Crystal	Space group	System	Functional	Remark	S at carrier concentration 1e+18 cm⁻³ and T = 600 K [uV/K]	S at carrier concentration 1e+19 cm⁻³ and T = 600 K [uV/K]	S at carrier concentration 1e+20 cm⁻³ and T = 600 K [uV/K]	S at carrier concentration 1e+21 cm⁻³ and T = 600 K [uV/K]
MgTiNi₂Sb₂	I-42d, #122	negative charge carriers (e⁻)	r2SCAN+SOC	The undoped crystal's own electrons and holes change the coefficient by 10 μV/K or more up to 10¹⁹ per cm³ at 600 K and up to 10²⁰ at 900 K, and the second set's often at heavier doping and lower temperature too. Those values, of which some even have their sign reversed, hang on the gap, and on giving electrons and holes the same relaxation time. HSE06 gives these bands a gap of 0.54 eV	-49	-419	-295	-127
Ca₂Mg₅Si₈O₂₂F₂	C2/m, #12	p-type carriers	r2SCAN+SOC	-	741	543	344	146